Computed values

Formula, Case, Method, Remark, Result
"nitrogen incorporated in place of oxygen in an amorphous oxide of In, Ga and Zn in the atomic ratio 2:1:3", "at an O site originally bonded to Zn at 1.89 Å, In at 2.05 Å, In at 2.12 Å, Fermi level at the conduction band minimum, against ½N2 and ½O2", HISS, "a learned potential made the glass; not checked against measurements, and a related check on crystals missed; one site in one model", formation energy at charge +1 5.66 eV; formation energy at charge -1 4.58 eV
"fluorine incorporated in place of oxygen in an amorphous oxide of In, Ga and Zn in the atomic ratio 1:3:6", "at an O site originally bonded to Ga at 1.82 Å, Zn at 1.87 Å, Zn at 1.94 Å, Fermi level at the conduction band minimum, against ½F2 and ½O2", HISS, a learned potential made the glass; not checked against measurements; one site in one model, formation energy at charge +1 -0.09 eV; formation energy at charge -1 0.69 eV
CH2NH2 on the γ-TiAl(110) surface terminated by Al, -, r²SCAN+rVV10//rev-vdW-DF2, the same calculation in rev-vdW-DF2 missed its lab check; the slab's lower magnetic state isn't used, E_f [CH4(g)/NH3(g)/H2(g) reference] 0.70 eV
O-precovered Mo(110) (8.0 O per nm²) with adsorbed NH2, 1.12 nm² cell, optB88-vdW//rev-vdW-DF2, the same calculation in rev-vdW-DF2 missed its lab check on clean surfaces, formation energy referenced to gas-phase NH3 and H2 -1.03 eV; change in adsorption energy relative to the clean surface (positive = weaker binding) 0.23 eV
Al(CH3CH(CH2)CH3)(acac) adsorbed on Al/Ni-terminated NiAl(110), acac: acetylacetonate, rev-vdW-DF2, this method missed its lab check, "formation energy relative to Al(s), CH4(g), H2O(g) and H2(g) 4.57 eV"
CH2OH/Ir(211), -, r²SCAN+rVV10//rev-vdW-DF2, "the same calculation in rev-vdW-DF2 missed its lab check; some starts fell apart, so it may be short-lived", E_f [CH4(g)/H2O(g)/H2(g) reference] 0.16 eV
fluorine substituting for oxygen in amorphous gallium zinc oxide with Ga:Zn = 1:5, "at an O site originally bonded to Zn at 1.93 Å, Zn at 1.95 Å, Zn at 1.95 Å, Zn at 2.02 Å, Fermi level at the conduction band minimum, against ½F2 and ½O2", HSE06 (relaxed in HSE06), "a learned potential made the glass; not checked against measurements; one site in one model; the ion has left its site, so it's more like an interstitial near a neutral vacancy", formation energy at charge -1 0.19 eV
AlH(CH2CHCH2)(ads) on RhAl(110) with Al/Rh termination, -, RPBE//rev-vdW-DF2, the same calculation in rev-vdW-DF2 missed its lab check, "formation energy, ΔE_form, using solid Al, CH4 gas and H2 gas as references 2.16 eV"
atomic H adsorbed on Ru(0001) precovered with 9.8 NH per nm², 1.02 nm² cell, RPBE//rev-vdW-DF2, the same calculation in rev-vdW-DF2 missed its lab check on clean surfaces, energy of formation from H2(g) 0.04 eV; change in adsorption energy relative to the clean surface (positive = weaker binding) 0.51 eV
SiOH adsorbed on Si-terminated hexagonal MoSi2(10-11), -, optB88-vdW//rev-vdW-DF2, the same calculation in rev-vdW-DF2 missed its lab check, E_f [H2O(g)/SiH4(g)/H2(g) reference] -1.51 eV
N on O's site in amorphous InGaZnO4 (cooled at 3 K/ps), "at an O site originally bonded to Ga at 1.89 Å, Ga at 1.89 Å, Ga at 1.92 Å, Fermi level at the conduction band minimum, against ½N2 and ½O2", DD-PBE0, "a learned potential made the glass; not checked against measurements, and a related check on crystals missed; a single hole may be bound too weakly; one site in one model; includes a lasting rearrangement of the glass", formation energy at charge 0 4.62 eV
CH2C(CH)OH adsorbed on Rh(111), -, r²SCAN+rVV10//rev-vdW-DF2, the same calculation in rev-vdW-DF2 missed its lab check; the slab's lower magnetic state isn't used, E_f [CH4(g)/H2O(g)/H2(g) reference] 2.89 eV
SiClN(C(CH3)(NCH3))(CH3) adsorbed on Si-terminated MnP-type RhSi(011) (axes b < a < c), -, optB88-vdW//rev-vdW-DF2, the same calculation in rev-vdW-DF2 missed its lab check, "formation energy, gas references CH4, NH3, SiH4, HCl and H2 0.49 eV"
an interstitial O2 molecule in amorphous In-Ga-Zn oxide (In:Ga:Zn = 2:1:1), "mean over sites beside voids, Fermi level at the conduction band minimum, against O2 gas", HISS, "a learned potential made the glass; not checked against measurements, and a related check on crystals missed; without dispersion", formation energy at charge 0 1.03 eV; formation energy at charge -1 0.02 eV; formation energy at charge -2 -0.81 eV
CH3C(O)CHC(O)CH2O/Cu(111), -, optB88-vdW//rev-vdW-DF2, the same calculation in rev-vdW-DF2 missed its lab check, E_f [CH4(g)/H2O(g)/H2(g) reference] 5.91 eV
TiBr on Si-terminated C54 TiSi2(111) with 8.8 preadsorbed Si atoms per nm², 1.36 nm² cell, optB88-vdW//rev-vdW-DF2, the same calculation in rev-vdW-DF2 missed its lab check on clean surfaces, "formation energy, ΔE_form, using solid Ti, HBr gas and H2 gas as references -2.57 eV; change in adsorption energy relative to the clean surface (positive = weaker binding) -0.05 eV"